Calculated properties

PBEsol gives the (001) facet of V₂MoO₆ (P4₂/mnm, no. 136) (12.3 Å film) a calculated band gap of 0.00 eV.